Simulation summary

[r²SCAN] monoclinic Al2Au8Ag3 (P2/m): resistivity times mean free path along worst axis = 15.6 ×10⁻¹⁶ Ω m²
[r2SCAN+U+rVV10] triclinic copper nitrate (Cu(NO3)2) (P-1): mean Bader basin volume (Cu) = 9.2 Å³, mean Bader basin volume (N) = 5.3 Å³, mean Bader basin volume (O) = 12.4 Å³
[r2SCAN+SOC] triclinic C5H12Br3Cu2N (P-1): r2SCAN gap with the coupling = 2.44 eV
[r2SCAN+rVV10] Ag2AuBr6 (P21/c): states at Fermi level with spin-orbit coupling = 0.32 per eV per atom